Calculated properties

- cubic Laves phase TiCo<sub>2</sub>, isolated Mn solute atom: r2SCAN (remark: it replaces Ti) heat of solution ΔH<sub>sol</sub> at the solubility limit -0.04 eV, misfit volume ΔV -1.4 Å³ per solute atom, solute magnetic moment 3.7 Bohr magnetons
- ZnSeO3·H2O (P21/c): r2SCAN+rVV10 E<sub>form</sub> -1.17 eV atom⁻¹; vs expt.: formation enthalpy = -931.01 kJ/mol for ZnSeO3(H2O) (single crystal, 298 K, solution calorimetry)